SevenNet-l3i5 (machine-learned potential) predicts that PbCd2S3 in #139 (remark: without LO-TO splitting) has a maximum zone-center phonon frequency (no LO-TO splitting) of 249 cm⁻¹.

LDA gives PbCuPt2O6 in Cmmm a magnetization M of 0.0 μB per atom.

mTASK gives β-magnesium pyrophosphate in #12 an energy at which optical absorption first reaches 10 per micrometre of 10.92 eV, an optical reflectivity at a wavelength of 589 nm of 3.996 %, a refractive index at 589 nm of 1.500, an extinction coefficient k at 589 nm of 0.000, a refractive index at 193 nm of 1.572 and an extinction coefficient k at 193 nm of 0.000. In experiments on Mg2P2O7 (P21/c), the refractive index is 1.602.

rev-vdW-DF2 predicts that AlTe3 in #63 (constrained to the ScTe3 lattice) has a mean nearest-neighbor separation of 2.937 angstrom and a ⟨d⟩ from the Al site to its 9 NNs of 3.280 angstrom.

optPBE-vdW predicts that CsVI6 in F-43m has a volume of 45 Å^3/atom.

SevenNet-l3i5 (machine-learned potential) predicts that Al2CoTeO8 in #65 has a volume of 10 Å^3/atom.

SOGGA predicts that CrIrTlO6 in #149 (remark: doubtful) has a formation energy of -1.1 eV atom⁻¹.

PET-OMAD-S (machine-learned potential) gives Na2Sb2SeS3 in C2/m a bulk modulus B0 of 37 GPa.

r²SCAN gives CuSiAsS in #160 a formation energy of -0.4 eV atom⁻¹.

vdW-DF-C09 predicts that NiCuSr2O3Se in #129 has an electronic density of states near the Fermi level (within about 0.4 eV) of 0.455 states/eV per atom, a spin polarization P close to the Fermi level of 1.58 % and a largest local spin magnetic moment μ_spin of 0.793 μB.

PET-OMat-S+D3(BJ) (machine-learned potential) predicts that Ba2Ca2Zn2AsPBi2 in #8 has a volume of 29 Å^3/atom.

MVS predicts that ReTiSe4 in #10 has an electronic density of states near the Fermi level (within about 0.2 eV) of 0.459 states/eV per atom.

r²SCAN gives CdCu2GeS2Te2 in #40 (+0.8% (100) biaxial strain) a computed band gap of 0.0 eV.

HISS gives InFe2Mn in #123 (remark: doubtful: it relaxed to a cell whose proportions differ from the given one's by over 8%) a volume of 16 Å^3/atom.

PBEsol+DMFT predicts that Mn4NiC2As in P-6m2 (-0.8% biaxial strain in the (11-20) plane) has a max. long-lived d moment (PM state) of 1.867 μB and a largest instantaneous d-shell magnetic moment of 2.546 μB.

r²SCAN predicts that Sc2TeS in #160 (+2% biaxial (10-10) strain at constant perpendicular cell length) has an energy relative to the unstrained structure of 10.48 meV atom⁻¹ and an average in-plane stress (tensile positive) of 3.886 GPa.